Computed values

Task: estimate the DD-PBE0 on HSE06 geometries result for the complex formed by La on the Al site and a H interstitial in α-Al2O3 in R-3c, no. 167 (charge 0, spin 1/2, about C1 symmetry, nucleus: Al with 6 O at 1.86 to 1.98 Å and 1 H at 1.90 Å, 1.9 Å from the atom with the most spin) (remark: this charge is never the stable one; the isotropic part lacks core polarization).
Answer: isotropic hyperfine parameter a for ²⁷Al -30.5 MHz and axial part b of the aluminum-27 hyperfine interaction (A∥ = A_iso + 2b) 3.35 MHz

Q: What does DFT (r2SCAN) give for an O atom (bonded to 2 Ga and 2 Zn; 3.33 Å from the defect) at interstitial H (charge -1; as a hydroxyl; nearest metals Zn at 2.4 Å, Ga at 2.4 Å, Ga at 2.4 Å, Zn at 2.5 Å and Ga at 2.6 Å) in gallium zinc oxide (amorphous, 2 Ga per 1 Zn) (remark: such values missed their lab check; a learned potential made the glass; metals trap two of the electrons; includes a lasting rearrangement of the glass)?
A: The oxygen-17 quadrupolar coupling C_Q is 2.39 MHz and the electric-field-gradient (EFG) asymmetry η is 0.21.

Q: What does rev-vdW-DF2//r2SCAN+rVV10 give for Ir(111), with a quarter layer of O in fcc hollows (2×2), after adsorbing 11.8 F per nm² (1.02 nm² cell) (remark: a rebuilt layer, which a real surface needn't reach; r2SCAN+rVV10 missed its lab check on level shifts; r2SCAN+rVV10's magnetism here may be an artefact)?
A: The E_vac − EF is 8.49 eV and the Δφ vs. the unmodified surface is 2.65 eV.

Q: What does transition-state theory with Eckart tunneling on ωB97M-V//ωB97X-D3(BJ) give for the gas-phase formation of ZrCl3F and SiClF3 from ZrCl4 and SiF4 via ligand exchange (remark: not checked against measurements; part of the path wasn't followed, so the barrier may be higher)?
A: The common logarithm of the high-pressure limiting rate coefficient in cm³ molecule⁻¹ s⁻¹ at 100 °C is -23.1, the common logarithm of the high-pressure limiting rate coefficient in cm³ molecule⁻¹ s⁻¹ at 200 °C is -21.1, the common logarithm of the high-pressure limiting rate coefficient in cm³ molecule⁻¹ s⁻¹ at 300 °C is -19.8 and the common logarithm of the high-pressure limiting rate coefficient in cm³ molecule⁻¹ s⁻¹ at 400 °C is -18.9.

Task: estimate the RPBE result for a single Ru adatom on the Cu(111) surface whose outermost layer is one-quarter Ti (remark: the same calculation in r2SCAN+rVV10 missed its lab check on metal adatoms; the added element's arrangement is assumed).
Answer: ΔE_ads from the free atom (negative = exothermic) -4.667 eV

Q: What does r2SCAN + harmonic transition-state theory give for a normal Hf-O bond at the orthorhombic HfO2(100)/amorphous SiO2 interface (0.6 Å into the orthorhombic HfO2 from interface 1, total charge 0, reaction: Hf-O + H2 → Hf-H + H-O) (remark: one path at one site in one model; only H's modes are counted, with one too many at the saddle; no tunnelling; not checked against measurements)?
A: The kf,H/kf,D at 125 °C is 1.0, the kf,H/kf,D at 400 °C is 1.2, the hydrogen/deuterium rate ratio of the back reaction at 125 °C is 2.2 and the hydrogen/deuterium rate ratio of the back reaction at 400 °C is 1.5.

Task: estimate the DFT (r2SCAN) result for an In atom (bonded to 6 O; 2.59 Å from the defect) at interstitial H (charge +1; as a hydroxyl; nearest metals In at 2.5 Å, In at 2.6 Å, In at 2.7 Å, In at 2.8 Å and Zn at 2.9 Å) in indium zinc oxide (amorphous, 5 In per 1 Zn) (remark: not checked against measurements; a learned potential made the glass; without the cell's charged background, about 0.2 eV higher per unit of positive charge; with the core hole its sign may differ).
Answer: initial-state In 1s core-level binding energy shift relative to the In average in the defect-free film -0.46 eV and ΔEB(In 1s, initial state) with respect to the same site in the defect-free cell 0.06 eV

Task: estimate the DFT (r2SCAN) result for Al substituting for Hf at the (100) twin boundary in monoclinic HfO2 (substituting for Hf 3.9 Å from the boundary plane, charge -1, one solute atom per 1.10 nm²) (remark: not checked against measurements; no finite-size charge correction).
Answer: E_seg relative to a substitutional site in bulk HfO2 (negative if bound) 0.01 eV

Q: What does DFT (r2SCAN) give for the CuZn(100) surface in Pm-3m, no. 221 (17.5 Å slab, relaxed in the 1×1 cell, cut between atomic planes 1.46 Å apart, with Zn outermost on one side and Cu on the other, on the side cut with Cu outermost, for the outermost Cu atom)?
A: The z − z_bulk (z along the outward surface normal) is -0.10 Å, the lateral displacement relative to the bulk-terminated position is 0.00 Å, the partial charge from Bader analysis is -0.09 e and the shortest copper-zinc distance is 2.459 Å.

Q: What does rev-vdW-DF2 give for the reaction H2* → 2 H* on Mo(110) precovered with 6.2 I per nm² (1.12 nm² cell) (remark: not checked against measurements)?
A: The ΔrE for separately adsorbed species is -1.02 eV.

Q: What does r2SCAN+rVV10 give for the band of the Si-O stretch of OH bonded to Si (mixed with the motion of the slab's own bonds; the highest in wavenumber of 3 such; one mode per cell) at the reacting site after the step O-H* + HfCl4 → O-HfCl3* + HCl on α-quartz SiO2(10-10) with 7.6 vicinal silanols per nm² (1.3 nm² cell) (remark: the product may have lower forms)?
A: The d_avg of the bonds involved in the stretching mode is 1.604 Å, the Cartesian force constant of the bonded pair projected onto the bond axis is 30.5 eV/Å² and the weight of the assigned motion in the band is 63 %.

Task: estimate the r2SCAN+rVV10 result for Hf-for-B substitution in a suspended h-BN monolayer (remark: the conduction band edge is a weakly bound state; such values missed their lab check).
Answer: (0/+) defect level below the bottom of the conduction band 3.80 eV

Task: estimate the DFT (r2SCAN) result for Ce on Y's site in YAl3N4 in Cm (an ordered alloy).
Answer: shortest Ce–N bond length, q = 0 2.17 Å and Ce displacement from the ideal lattice site, charge state 0 0.03 Å

Task: estimate the DD-RSH-CAM result for Cl on Te's site in zinc-blende CdTe in F-43m (remark: spin-orbit coupling matters here, and is left out; a charge may not be stable; this method missed its lab check).
Answer: (-/+) defect level above the top of the valence band 1.95 eV and (-/+) defect level below the bottom of the conduction band 0.01 eV

Task: estimate the HSE06 on r2SCAN geometries result for an O vacancy with one H 2.1 Å away (charge 0; as H on metal; the missing O was bonded to 3 Ga; the metals nearest to the vacant site are Ga at 1.7 Å, Ga at 2.2 Å, Ga at 2.4 Å, Ga at 3.2 Å and Ga at 3.4 Å) in amorphous In-Ga oxide (In:Ga = 1:5) (remark: not checked against measurements; a learned potential made the glass; this form is never the stable one in HSE06).
Answer: standard deviation σ of the entire In, Ga and H hyperfine pattern in ESR 158.7 mT, residual In, Ga and H hyperfine-induced ESR width without the dominant nucleus (SD of the full spectrum about its centre) 4.1 mT and spin participation ratio (as a fraction of a cell of about 180 atoms) 0.017

Q: What does DFT (PBEsol) give for the complex formed by a C interstitial and a vacancy on the vanadium sublattice in Si2V in P6_222, no. 180 (in a hole beside the vacant site) (remark: not checked against measurements)?
A: The formation energy relative to that of off-center C on V's site is -0.70 eV, the formation energy above that of the most favorable C site, at the V-rich extreme where the formation energy of a native defect falls to zero is 3.20 eV, the formation energy above that of the most favorable C site, at the Si-rich extreme where the formation energy of a native defect falls to zero is 0.00 eV and the relative formation energy of C (most stable site = 0) at chemical potentials midway between the two limits is 0.98 eV.

Task: estimate the harmonic transition-state theory on r2SCAN+rVV10//rev-vdW-DF2 result for the reaction HCHO* → CH2* + O* on Rh(111) precovered with 1.9 (MeCp) per nm² (1.57 nm² cell) (remark: the same calculation in rev-vdW-DF2 missed its lab check on clean surfaces' barriers; the slab's lower magnetic state isn't used).
Answer: log10 of the forward rate constant in s⁻¹ at 200 °C 2.0, log10 of the forward rate constant in s⁻¹ at 300 °C 4.0, log10 of the forward rate constant in s⁻¹ at 400 °C 5.4 and log10 kb (s⁻¹ per site, unit coverages) at 300 °C 0.0

Task: estimate the DD-RSH-CAM result for Pt on the Nb site in zeta-Nb2O5 (remark: spin-orbit coupling matters here, and is left out; less sure for a partly filled d or f shell).
Answer: (0/2+) defect level above the top of the valence band 1.64 eV, (0/2+) defect level below the bottom of the conduction band 3.18 eV, (-/0) defect level above the top of the valence band 2.24 eV and (-/0) defect level below the bottom of the conduction band 2.57 eV

Q: What does ωB97M-V/C-PCM//B3LYP-D4 give for the reaction of HF and H3O⁺ with GeH(GeH3)(OH)-GeH3 in water breaking the Ge-Ge bond (cluster model of Ge) (3 further explicit waters, etchant at 1 mol/L, its parts already together, associative path) (remark: this method missed its lab check; the change with temperature is unreliable; ωB97M-V's barriers for Ge and SiGe are far above those from measured etch rates)?
A: The per-bond log10 TST rate (rate in s⁻¹) for 1 M preassociated etchant at T = 80 °C is -13.7.

Q: What does rev-vdW-DF2//r2SCAN+rVV10 give for the reaction Zr* + 4 F* + 4 Zn(C2H5)2(g) → Zr vacancy + Zr(C2H5)4(g) + 4 ZnF(C2H5)(g) at a top Zr atom (originally bonded to 6 F; already out on the surface, 6.4 Å from its lattice site) on fluorinated monoclinic ZrO2(-111) surface at a F coverage of 18.0 nm⁻² (in a rebuilt form of the surface, 1.33 nm² cell) (remark: r2SCAN+rVV10 missed its lab check on which materials etch; the surface has many rebuilt forms, and lower ones may exist; the surface is metastable, as it has a lower form)?
A: The overall reaction energy, normalised to the number of atoms removed is 7.03 eV.

Q: What does r2SCAN with HSE06 band edges + a polaron self-interaction correction give for K on Mg's site in MgZn3Se4 in P-43m (an ordered alloy) (remark: this method missed its lab check on levels)?
A: The ZPL (e⁻ capture at q = 0) is 1.72 eV, the relaxation energy for electron capture in charge state 0 is 0.31 eV, the mean energy of the phonons coupled to electron capture by a center of charge 0 is 21 meV, the lower bound on the Huang–Rhys factor S for electron capture in charge state 0 is 15.1, the classical barrier for nonradiative electron capture in the 0 charge state is 1.57 eV and the emission bandwidth at 300 K for electron capture by a center of charge 0 is 0.31 eV.

Task: estimate the DFT (r2SCAN) result for AlN (space group P63mc) doped with 1.3×10²¹ cm⁻³ C (2.78% of the Al sublattice) (periodic array of neutral dopants, at the undoped r2SCAN lattice, site symmetry m) (remark: not checked against measurements).
Answer: ⟨Δa/a⟩ expected on full cell relaxation -0.266 %, Δc/c upon cell relaxation -0.557 %, strain normal to the c axis if the cell were allowed to relax -0.121 %, dopant lattice expansion coefficient β = (Δa/a)/N -2.00 Å³ and calculated bandgap shift caused solely by the dopants' lattice strain 0.050 eV

Q: What does HSE06-D3(BJ)//r2SCAN+rVV10 give for the etch step (*Ge)3GeH + F2(g) → (*Ge)2GeHF + *GeF (F2 breaking the Ge-Ge back bond) on H-Ge(111) surface with each top Ge atom singly terminated (1.25 nm² cell) (remark: not checked against measurements)?
A: The reaction energy from separated reactants to product is -5.04 eV.

Task: estimate the PBEsol + Landauer transport result for F at the (21-31) twin boundary in hcp Ru (substituting for Ru, 1.07 solute atoms per nm²) (remark: the same calculation in r2SCAN missed its lab check on pure metals' clean boundaries; may not be converged).
Answer: solute-induced increase in specific grain boundary resistance 0.070 fΩ m², areal resistance 0.837 fΩ m², mean probability of electron backscattering at the interface 55.8 % and areal Landauer conductance 0.6671 ×10¹⁵ S/m²